the gas-phase reaction Al(iPr-amd)(CH3)2 → Al(CH3CH(CH3)NC(CH2)NCH(CH3)CH3)(CH3) + CH4, iPr-amd: N,N'-diisopropylacetamidinate
functional: CCSD(T)//PBE0-D3(BJ)
remark: not checked against measurements
Δ_rH(298 K): 137.2 kJ mol⁻¹

gas-phase reaction cyclo[C(CH2CH3)(SiH3)CHCHCHCH] → EtCp + SiH3
functional: ωB97M(2)//PBE0-D3(BJ)
remark: not checked against measurements
Δ_rH(298 K): 287.7 kJ mol⁻¹

gas-phase reaction SiH3F → SiH2F + H
functional: PBE0-D3(BJ)
remark: not checked against measurements
Δ_rH(298 K): 372.8 kJ mol⁻¹
ΔS_rxn (298 K, 1 bar): 126 J/(mol K)

the gas-phase reaction Mn(MeCp)(CO)3 + H2O → Mn(OH)(CO)3 + MeCpH
functional: PBE0-D3(BJ)
remark: not checked against measurements
ΔH_rxn at 298 K: 202.9 kJ mol⁻¹
ΔS_rxn at 298 K and 1 bar: 61 J/(mol K)

Ni(CH₂CHCH₂)₂ + CH₃OH → Ni(CH₂CHCH₂)(CH₃O) + CH₃CHCH₂ (gas-phase protonolysis)
functional: PW6B95-D3(BJ)//ωB97X-D3(BJ)
remark: the same calculation in ωB97M-V missed its lab check on transition metals' reaction enthalpies
Δ_rH(298 K): 64.3 kJ mol⁻¹

gas-phase reaction CH3CH(CH3)CH3 → CH3C(CH3)CH3 + H
functional: ωB97M-V//PBE0-D3(BJ)
remark: not checked against measurements
Δ_rH(298 K): 400.8 kJ mol⁻¹

gas-phase reaction CH3CHCHC(CH3)O → CH3C(O)CHCHCH2 + H
functional: optB88-vdW//PBE0-D3(BJ)
remark: not checked against measurements
Δ_rH(298 K): 339.8 kJ mol⁻¹

exchange reaction AlCl₃(g) + SiH₂I₂(g) → AlCl₂I(g) + SiH₂ClI(g)
functional: r²SCAN-D4//ωB97X-D3(BJ)
remark: not checked against measurements
Δ_rH(298 K): -0.5 kJ mol⁻¹